Calculated properties

rev-vdW-DF2 gives the step HI* + Cl* → HCl* + I* on Mo(110) with a preadsorbed Cl coverage of 8.9 nm⁻² (supercell area of 1.12 nm²) (remark: this method missed its lab check on clean surfaces' barriers; the layer rearranges into a higher form than its reference, and a lower one may exist) a reverse activation barrier from the separately adsorbed products of 0.92 eV. r²SCAN+rVV10//rev-vdW-DF2 gives the formation of Ir* and F* from IrF* on the Ir(211) surface with O preadsorbed at an areal density of 11.0 nm⁻² (supercell area of 1.09 nm²) (remark: the same calculation in rev-vdW-DF2 missed its lab check on clean surfaces' barriers; the layer rearranges into a higher form than its reference, and a lower one may exist; an adsorbed state may be short-lived; the barrier may be too high, as the path starts above the reactants' lowest state; the search may have missed a lower arrangement of the layer) a reverse activation barrier from the separately adsorbed products of 0.30 eV. rev-vdW-DF2 predicts that the loss of one H atom from adsorbed Si2H6 to the Rh(111) surface, leaving SiH3SiH2* and H*, at a chlorine precoverage of 4.0 atoms per nm² (supercell area of 1.01 nm²) (remark: this method missed its lab check on clean surfaces' barriers; a bond is so stretched that an adsorbate may be little more than its pieces; an adsorbed state may be short-lived; the saddle is mainly another motion than the bond's breaking) has a reverse activation barrier from the separately adsorbed products of 3.23 eV. RPBE//rev-vdW-DF2 predicts that the reaction Ni(Cp)* → Ni* + (Cp)* on Al/Ni-terminated NiAl(110) precovered with 12.8 Al per nm² (supercell area of 0.94 nm²) (remark: the surface itself rearranges; the barrier may be too high, as the path starts above the reactants' lowest state; the saddle is mainly another motion than the bond's breaking) has a reverse activation barrier from the separately adsorbed products of 1.40 eV. r²SCAN+rVV10//rev-vdW-DF2 gives the reaction CuCl* + Al* → AlCl* + Cu* on Al-terminated θ-CuAl2(001) precovered with 15.7 Al per nm² (1.46 nm² cell) (remark: the same calculation in rev-vdW-DF2 missed its lab check on clean surfaces' barriers; the surface itself rearranges; an adsorbed state may be short-lived; the barrier may be too low, as DFT didn't follow the whole path; only an estimate, as no saddle converged) a reverse activation barrier from the separately adsorbed products of 0.86 eV. optB88-vdW//rev-vdW-DF2 predicts that decomposition of adsorbed RuCl2(CO)2 to adsorbed RuCl2(CO) and adsorbed CO on Ru(0001) with 9.8 preadsorbed O atoms per nm² (supercell area of 1.02 nm²) (remark: the same calculation in rev-vdW-DF2 missed its lab check on clean surfaces' barriers; the layer rearranges into a higher form than its reference, and a lower one may exist; the barrier may be too high, as the path starts above the reactants' lowest state) has a reverse activation barrier from the separately adsorbed products of 1.20 eV. RPBE//rev-vdW-DF2 predicts that H loss from NH2* to form NH* and H* on the Si-terminated (112) facet of tetragonal-phase MoSi2 already carrying 16.9 Si adatoms per nm² (supercell area of 1.24 nm²) (remark: the surface itself rearranges; the layer rearranges into a lower form than its reference; the layer has a lower arrangement that the search missed) has a reverse activation barrier from the separately adsorbed products of 2.02 eV.